Calculations on Na2LiRhO4 in #10 with r2SCAN yield an electron effective mass along b of 6.0 m_e and an electron mass 5° off the [101] direction of 22 m_e.
Calculations on CuPd3O6 in #65 with r²SCAN+U yield a net spin moment of 0.00 Bohr magnetons per atom.
Calculations on Sc5SiSe4 in #87 with r2SCAN yield an elastic modulus c11 of 164 GPa, an elastic modulus c12 of 47.2 GPa, an elastic modulus c13 of 31.1 GPa, an elastic modulus c33 of 207 GPa, an elastic modulus c44 of 40.0 GPa and an elastic modulus c66 of 50.2 GPa.
With r2SCAN, we obtain for VFe2AlB4 in #47 a bulk elastic modulus of 242 GPa.
With r2SCAN, we obtain for FrAgGeO3 in C2/m a silver 4d occupation number per atom of 9.7, an Ag 4d-band center vs. VBM (occupied states) of -2.76 eV, a germanium 4s occupation number per atom of 0.6, a Ge 4s-band center vs. VBM (occupied states) of -7.41 eV, a germanium 4p occupation number per atom of 1.0 and a Ge 4p-band center vs. VBM (occupied states) of -4.49 eV.
With r²SCAN+rVV10 shifted to the HSE06 gap, we obtain for KCuSeBr6 in #5 a refractive index in the long-wavelength limit of 2.50, an ε_inf of 6.24, an index of refraction n for 589 nm light of 3.26, a Δn(λ → ∞) of 0.297, a birefringence Δn at 589 nm of 1.093 and a lowest photon energy with direct absorption coefficient α_dir ≥ 1 μm⁻¹ of 1.92 eV.
With r²SCAN+rVV10, we obtain for Co3PtSe8 in C2/m an average interband ε₂ between 800 and 2500 nm of 24.
Calculations on Sr2ZnSbAs in #36 with r²SCAN+rVV10 yield an electron effective mass along [001] of 0.39 m_e, an effective electron mass in the a direction of 0.50 m_e and an electron effective mass along b of 4.1 m_e.
With r²SCAN+rVV10, we obtain for potassium tetraselenotungstate in #62 a computed min. direct gap of 1.37 eV and a computed Eg^SOC of 1.35 eV.
Calculations on TiPt9Al2 in #123 with r2SCAN yield a Ti 3d partial density of states at the Fermi level per eV per Ti atom of 0.16, a Pt 5d partial density of states at the Fermi level per eV per Pt atom of 0.65 and an Al 3p partial density of states at the Fermi level per eV per Al atom of 0.069.
With r2SCAN, we obtain for Zr3Au4Ga2 in #12 a Zr 4d partial density of states at the Fermi level per eV per Zr atom of 0.70, an Au 5d partial density of states at the Fermi level per eV per Au atom of 0.10, a Ga 4s partial density of states at the Fermi level per eV per Ga atom of 0.026 and a Ga 4p partial density of states at the Fermi level per eV per Ga atom of 0.31.
Calculations on SrCaMg in #129 with r2SCAN yield a real part of the dielectric constant at a wavelength of 633 nm of -10 and an imaginary permittivity ε″ at 633 nm of 4.6.
With r2SCAN, we obtain for ScTiAu4 in P4/mmm a maximum integrated spin magnetization within an atomic sphere of 0.52 Bohr magnetons.
Calculations on BaInAs in #62 with r²SCAN+rVV10 yield a CIE 1976 lightness of 71, a CIELAB red-green coordinate a* of -1, a CIE b* of -1 and a C* value in CIELAB color space of 1.
With r2SCAN, we obtain for BaCuAlGe2 in #119 a Cu quadrupolar coupling magnitude of 7.01 MHz, a highest ν_NQR(Cu) of 3.50 MHz, a Vzz(Al) of -1.09 ×10²¹ V/m², a quadrupole asymmetry parameter for aluminum of 0.00, an Al quadrupolar coupling magnitude of 3.86 MHz and a highest ν_NQR(Al) of 1.16 MHz.
With r2SCAN, we obtain for K3Na(SeO3)2 in #164 a CBM effective mass of 1.30 m_e.